{"formula": "a rearranged form of hydroxylated tetragonal SrTiO3(001), SrO-ended, with OH that bridge two Sr and lattice OH, after adsorbing 0.8 HCl per nm²", "case": "1.21 nm² cell", "xc": "r2SCAN+rVV10", "remark": "a rebuilt layer, which a real surface needn't reach; from a provisional projection", "ICOHP_avg,before of retained O–Sr back bonds for surface O that ends up bonded to 1 added H [eV]": -1.12, "⟨ICOHP⟩ of intact O–Sr backbonds, after modification, surface O with 1 added H [eV]": -0.87}